Simulation summary

DD-r²SCANH predicts that C6H14O5 (space group C2) (P = 6 GPa) has a calculated bandgap of 9.91 eV.
PET-OMat-S (machine-learned potential) predicts that ZrTaCr2C4 (space group R-3m) has a single-crystal elastic constant C44 of 150.6 GPa, a VRH Poisson's ratio of 0.236, a longitudinal acoustic velocity (polycrystalline average) of 6.748 km s⁻¹, an aggregate shear-wave velocity VS of 3.967 km s⁻¹ and an elastic-constant Debye temperature TD of 598.8 K.
M06-SX gives Cd2Pb4Se3S3 (space group P1) a calculated direct band gap of 1.906 eV.
PET-OMat-S (machine-learned potential) predicts that Fe4Pd4Co5 (space group I4/m) has a single-crystal elastic constant C44 of 101.1 GPa, a VRH Poisson's ratio of 0.346, a longitudinal acoustic velocity (polycrystalline average) of 5.044 km s⁻¹, an aggregate shear-wave velocity VS of 2.447 km s⁻¹ and an elastic-constant Debye temperature TD of 350.8 K.